First-principles data

r2SCAN run on CsHg4Y (P6/mmm) finished: magnetization M = 0.00 μB/atom
r2SCAN run on MgZn2-type BaMg2 finished: electrical resistivity at 300 K = 55.9 μΩ-cm